Calculated properties

| Formula | Space group | System | Theory | ⟨dNN⟩ [Å] | Minimum first-shell distance around Mo [Å] | Distance from Mo to its farthest first-shell neighbor [Å] |
|---|---|---|---|---|---|---|
| orthorhombic Ti3MoCo2 | Fmm2, no. 42 | +3% uniaxial strain along [100], other dimensions held | PBE | 2.531 | 2.590 | 3.210 |